Simulation summary

Within r²SCAN with half a core hole, an O atom (neighbours In at 2.08 Å (which has 4 O), In at 2.18 Å (5 O), In at 2.28 Å (6 O), In at 2.33 Å (5 O); 2.65 Å from the defect) at an O vacancy (charge +2; the missing O was bonded to 3 In and 1 Ga; nearest metals In at 1.7 Å, Ga at 2.5 Å, In at 2.5 Å, In at 2.6 Å and Zn at 3.0 Å) in InGaZnO₄ (amorphous, low density, 5.53 g/cm³) (1 eV broadening applied, energy calibrant: measured ZnO peak) (remark: such values missed their lab check; a learned potential made the glass; includes a lasting rearrangement of the glass) is found to have an onset of the O K-edge absorption (where the cross-section reaches 0.25 Mb) of 531.32 eV, a centroid of the O K-edge absorption (over 528 to 548 eV) of 538.15 eV, a peak energy of the O K-edge absorption (1st of 4 peaks) of 532.8 eV, a peak energy of the O K-edge absorption (2nd of 4 peaks) of 535.1 eV, a peak energy of the O K-edge absorption (3rd of 4 peaks) of 537.4 eV and a peak energy of the O K-edge absorption (4th of 4 peaks) of 546.7 eV. the transformation of HF plus Si(NH₂)₃(NHSiF₃) into SiF₃(NH₂) plus SiF(NH₂)₃ under aqueous conditions (undissociated species, c = 1 mol/L, pure H2O as implicit solvent only) was studied in ωB97M-V/SMD//B3LYP-D4 (remark: checked against only a few measurements; the continuum hydrates HF too weakly), where its Gibbs energy of reaction at 25 °C equals -84.9 kJ/mol and its electronic energy of reaction equals -67.7 kJ/mol.